DFT results

With PET-OMat-S (machine-learned potential), we obtain for LiNaNb2O6 (space group R3) an alloy formation enthalpy from the R-3 parent compounds LiNbO3 and NaNbO3 of 9.361 meV/atom.